Q: What does rVV10 give for C<sub>5</sub>H<sub>11</sub>NO<sub>2</sub> (space group #14) (pressure: 6 GPa) (remark: doubtful)?
A: The hole mass (harmonic mean over directions) is 3.082 m_e.